| Crystal | Symmetry | Case | Theory | Remark | Result |
|---|---|---|---|---|---|
| amorphous oxide with a metal composition of In:Ga:Zn = 2:2:1 | - | O atom (bonded to 1 In, 2 Ga and 1 Zn at 1.85 to 2.37 Å), quenched, defect-free, sample ID 7 | HSE06 on r²SCAN geometries | such values missed their lab check; a learned potential made the glass; the sign means little, as η is near 1 | C_Q(¹⁷O) 3.62 MHz |
| amorphous In-Ga-Zn oxide (In:Ga:Zn = 4:1:1) | - | Ga atom (neighbours O at 1.83, 1.84 and 1.91 Å; H at 1.57 Å; nearest metal Ga at 2.98 Å; 1.57 Å from the defect) at an O vacancy holding one H (charge -1; as H on metal; the missing O was bonded to 2 In and 1 Ga; nearest metals In at 1.7 Å, In at 1.8 Å, In at 2.1 Å, In at 3.0 Å and In at 3.6 Å) | DFT (r2SCAN) | such values missed their lab check; a learned potential made the glass; it may ionize in a larger cell; metals trap two of the electrons, and in HSE06 such forms are almost never as stable as charge +1 | NQCC C_Q for Ga-71 18.8 MHz; EFG asymmetry parameter η 0.79 |
| added Bi atom in a-SiO$_2$ | - | q = +2, average of the lowest-energy sites of the cells | DFT (r2SCAN) | this method missed its lab check; a learned potential made the glass | distance from Bi to its nearest neighbor 2.37 Å |
| Mo(NtBu)2(NMe2)2 adsorbed on TiN(111), with a full layer of O in the places of the next N | - | associative (non-dissociative) adsorption at 0.68 nm⁻² | vdW-DF2 | not checked against measurements; an idealized termination; a bond of the surface opens | adsorption energy, negative when adsorption is favourable -2.30 eV |
| cubic Rh | Fm-3m, No. 225 | O atoms randomly occupying interstitial sites, defect-to-lattice-site ratio 5.8:100, frozen ions, orientationally averaged | LDA + Kubo-Greenwood on PBEsol geometries | not checked against measurements | ρ$_{res}$ 22.1 μΩ·cm; residual electrical resistivity normalized by defect concentration 3.8 μΩ cm per % of sites |
| bare Mo(110) slab | - | reaction Mo(PhEt)2 → C16H19Mo* + H* (by C-H scission; Mo(PhEt)2 = bis(ethylbenzene)molybdenum) at a full inhibitor layer of pyridine (bound by pyridine → C5H4N* + ½ H2; 4.6 per nm²), less one molecule per cell,, in-plane cell area 1.54 nm², pressure of the gas 10 Pa | transition-state theory on optB88-vdW//r²SCAN+rVV10 | not checked against measurements; a spectator ligand has slipped on or left its metal; a structure isn't fully relaxed; assumes that the H is carried off; with estimated vibrations | log₁₀ of the net reaction rate per surface site (s⁻¹) at 150 °C, side reactions ignored -10.6; log₁₀ of the net reaction rate per surface site (s⁻¹) at 250 °C, side reactions ignored -9.0; log₁₀ of the net reaction rate per surface site (s⁻¹) at 350 °C, side reactions ignored -7.9 |
| L12 YPt$_3$ | - | r²SCAN geometry | DFT (r2SCAN) | - | ρ₀λ product (constant mean free path approximation) 10.9 ×10⁻¹⁶ Ω m² |
| dissociation step *Al(CH$_2$CHCH$_2$)I → *AlI + *CH$_2$CHCH$_2$ on the (110) facet of IrAl terminated by both Al and Ir | - | - | rev-vdW-DF2 | this method missed its lab check | intrinsic activation energy of the surface step, from the adsorbed reactant 0.35 eV |
| zinc-blende InAs | F-43m, No. 216 | Zn$_{In}$, best-case growth conditions for incorporation, μ_Zn = -0.2 eV and μ_In = -0.52 eV with the elemental standard states as zero | r²SCAN+rVV10 with HSE06 band edges + a hydrogenic model with r²SCAN's band mass | not checked against measurements | defect formation energy at the valence band maximum (q = 0) 0.58 eV |
| Cr on Zr's site in free-standing monolayer 1T-ZrS2 | - | - | r²SCAN+rVV10 with spin–orbit coupling | a shallow level, mostly set by the cell's size; depends on the cell's size; one charge is never the lowest in HSE06 (negative U); such values missed their lab check | (0/-) acceptor level above the valence band 0.19 eV; (0/-) acceptor level below the conduction band 1.30 eV; vacuum-aligned ε(0/-1) -6.56 eV |
| cubic CoSi$_2$ | Fm-3m, No. 225 | randomly distributed substitutional B on Si sites, 12.1 defects per 100 lattice sites, i.e. 18% of the Si sublattice | DFT (PBEsol) | many defects may have changed form on relaxing | electronic density of states at the Fermi energy, N(E$_F$) 0.32 states/(eV atom) |
| elementary step CH$_3$NC* + O* → CH$_2$NC* + OH* on Ru(0001) | - | - | optB88-vdW//rev-vdW-DF2 | the same calculation in rev-vdW-DF2 missed its lab check | activation barrier with respect to the separately adsorbed reactants 1.38 eV |